First-principles data

We ran transition-state theory on rev-vdW-DF2//r²SCAN+rVV10 (no better than guessing on published processes) on the initial uptake of tricarbonyl(trimethylenemethane)ruthenium after the inhibitor (dimethylamino)trimethylsilane (100 Pa; a layer with a one-molecule gap in each cell wherever it stays) on clean Pt(111) vs. amorphous SiO2 with 4.1 OH/nm² (precursor partial pressure 10 Pa) (remark: this method missed its lab check on sticking probabilities; first steps on ideal surfaces, not a film's selectivity; one patch of a glass that a learned potential made; the limits are for a further step that takes 1 s or no time; the reference surface relaxed to a lower form; the slab has a lower form; this approach missed its lab check on selectivity; uptake on Pt(111) may be too high; uptake on SiO2 is rough) and found that its lower bound on log10(r_uptake on Pt(111) / r_uptake on SiO2) at 250 °C is 16.8 and its upper limit of the common logarithm of the uptake rate on Pt(111) divided by that on SiO2, 250 °C is 19.3.
We ran HSE06 on Pt at the Zn position (Pt_Zn) in zincite (ZnO) (charge +1, spin 1/2, about Cs symmetry, nucleus: O with 3 Zn at 1.96 to 1.98 Å and 1 Pt at 2.21 Å, 2.21 Å from the atom with the most spin) and found that its ¹⁷O isotropic hyperfine coupling constant is -110 MHz, its axial component of the ¹⁷O hyperfine tensor, (A∥ − A_iso)/2 is -38.7 MHz, its ¹⁷O CQ is -3.85 MHz, its nuclear quadrupole coupling asymmetry η is 0.24, its Voronoi spin population of the atom is 0.234 electrons and its s-projected spin magnetization within the atom's PAW sphere is 0.014 electrons.
When the rupture of the Si–N bond of Si(NH2)3-N(SiH3)2 (a model cluster for silicon nitride) by a water molecule with the aid of ethane-1,2-diamine in aqueous solution (with 3 extra explicit water molecules and 1 M etchant, via an associative route other than the lowest route identified) is calculated with ωB97M-V/SMD//B3LYP-D4 (remark: this method missed its lab check; ωB97M-V's Si-N barriers are far below those from measured etch rates), the maximum Gibbs energy rise from the reactants or any minimum to a later transition state at 25 °C is 90.7 kJ/mol.
When the reaction Ru(EtCp)* + H2 → RuH(EtCp)* + H* (with that H on an atom that held the fragment) on hydroxylated monoclinic ZrO2(-111), with 4.5 bridging OH per nm², carrying the product of O-H* + Ru(EtCp)2 → O-Ru(EtCp)* + EtCpH (1.33 nm² cell) is calculated with rev-vdW-DF2//r²SCAN+rVV10 (remark: not checked against measurements; the precursor's own reaction is doubtful), the barrier height measured from the adsorbed state is 0.55 eV, the saddle-point energy relative to the isolated reactants is 0.41 eV and the energy change of reaction from isolated reactants to adsorbed products is 0.19 eV.
We ran r2SCAN on an In atom (with a share of the trapped electrons; neighbours O at 2.04, 2.11, 2.18 and 2.35 Å; nearest metal In at 2.94 Å; 2.14 Å from the defect) at an O vacancy (charge 0; the missing O was bonded to 4 In; nearest metals In at 1.9 Å, In at 2.1 Å, In at 2.2 Å, Ga at 3.3 Å and In at 3.6 Å) in amorphous In-Ga-O with In:Ga = 1:2 (remark: such values missed their lab check, which had only other elements; a learned potential made the glass) and found that its QCC C_Q for In-115 is -303 MHz and its asymmetry parameter of the nuclear quadrupole interaction is 0.42.
When the recoil ejection of Br from the surface of Si(100)-(2×1), with one H on each dimer atom, then modified (H replaced by Br: 1.7 per nm²) (kick along the outward normal to the Br atom, which has 1 Br-Si bond to the surface and is outermost, 1.18 nm² cell at 0 K, one trajectory after a recoil of 4.947 eV) is calculated with r²SCAN molecular dynamics, the restoring force on the bromine atom at t = 16.19 fs is 2.17 eV/Å, the restoring force on the bromine atom at t = 33.79 fs is 2.14 eV/Å, the restoring force on the bromine atom at t = 53.59 fs is 1.88 eV/Å, the restoring force on the bromine atom at t = 77.79 fs is 1.42 eV/Å and the restoring force on the bromine atom at t = 110.79 fs is 0.52 eV/Å.
When polar orthorhombic (Pca21) Hf0.5Zr0.5O2 with In on 6.25% of the cation sites and Ta on 6.25% of the cation sites (fully relaxed Hf14Zr14In2Ta2O64 supercell, one special quasi-random structure) is calculated with r²SCAN+rVV10, the cell volume normalized per cation site is 33.44 Å^3 and the ⟨δ_polar⟩ of the anions from fluorite sites is 0.286 angstrom.
We ran HSE06 on r²SCAN geometries on an In atom (bonded to 6 O at 2.09 to 2.31 Å) in amorphous oxide with a metal composition of In:Ga:Zn = 2:3:1 (pristine structure from quench run 1) (remark: such values missed their lab check, which had only other elements; a learned potential made the glass) and found that its QCC C_Q for In-115 is 228 MHz.
We ran r²SCAN+rVV10 on polar orthorhombic (Pca21) ZrO2 with Fe on 12.5% of the cation sites and compensating vacancies on 3.12% of the O sites (fully relaxed Zr28Fe4O62 supercell, one special quasi-random structure) and found that its average Bader charge of Fe is 1.87 e, its average Bader charge of Zr is 2.68 e and its average Bader charge of O is -1.33 e.
We ran r2SCAN on an O atom (bonded to 3 Ga; 2.46 Å from the defect) at an O vacancy (charge +2; the missing O was bonded to 3 Ga; nearest metals Ga at 2.1 Å, Ga at 2.4 Å, Ga at 3.0 Å, Ga at 3.2 Å and Ga at 3.5 Å) in Ga2O3 with an amorphous structure (remark: such values missed their lab check; a learned potential made the glass; the structure isn't a minimum in HSE06; includes a lasting rearrangement of the glass) and found that its C_Q(¹⁷O) is 4.41 MHz and its asymmetry parameter of the nuclear quadrupole interaction is 0.84.
When H in an interstitial position (H_i) in zinc-blende GaAs (F-43m) (charge -1, defect conc. 1E20 cm-3, w/o free-carrier scattering) is calculated with HSE06 (partly with r²SCAN force constants) + T-matrix and Boltzmann transport (remark: the same calculation in r2SCAN missed its lab check on dopants that give free carriers; the defect's scattering is probably a little low; from a small supercell, whose images affect the defect strongly), the relative lowering of the 300 K lattice thermal conductivity is 45 % and the extra thermal resistivity at room temperature is 17 m K/kW.
When an N atom (bonded to 2 C and Hf; one of 2 alike) of intact adsorbed Hf(NMe2)4 on bare monoclinic HfO2(-111) (coverage 0.76 per nm²) is calculated with HSE06 ΔSCF on r²SCAN+rVV10 geometries (remark: not checked against measurements), the N 1s XPS chemical shift vs. N bonded to 2 C and one Hf in gaseous tetrakis(dimethylamido)hafnium is -0.64 eV.
We ran r2SCAN on Cu in an interstitial position (Cu_i) in B-Ta2O5 and found that its dNN(Cu–O) at q = +3 is 1.93 angstrom, its dNN(Cu–O) at q = +2 is 1.90 angstrom and its dNN(Cu–O) at q = +1 is 1.90 angstrom.
When an O vacancy defect (Vac_O) in bixbyite In2O3 (charge +1, spin 1/2, about C1 symmetry, nucleus: In with 6 O at 2.17 to 2.28 Å, 3.36 Å from the atom with the most spin) is calculated with HSE06 (remark: probably depends on the cell's size), the indium-115 quadrupole coupling constant eQV_zz/h is 175 MHz, the nuclear quadrupole coupling asymmetry η is 0.30, the Voronoi spin population of the atom is 0.007 electrons and the s-projected spin magnetization within the atom's PAW sphere is 0.006 electrons.
We ran r²SCAN-D4/SMD//B3LYP-D4 on the reaction of HF with GaCl2(H2O)–NH2 (model compound for GaN) that cleaves the Ga–N linkage in aqueous solution (pathway with the entering group first bound to the metal, at 1 M etchant with 3 more explicit waters) (remark: this method missed its lab check; the change with temperature is unreliable; the metal has fewer neighbors than in many solids, so may react far more easily than its film; the metal may hold too few waters; ωB97M-V's barriers on metals are below measured ones) and found that its common logarithm of the transition-state theory (TST) rate per bond per second in 1 molar etchant at 80 °C is 5.3.
We ran r²SCAN+rVV10 on SiH(NMe2)3 adsorbed on bare Ir(111) (coverage 0.98 per nm², reacted: split into SiC6H18N3 (on Ir) and H (on Ir), 1 Si-H bond opened) (remark: this method missed its lab check; other products may be lower) and found that its ΔE_ads, reactive, from the gas phase (exothermic < 0) is -3.70 eV.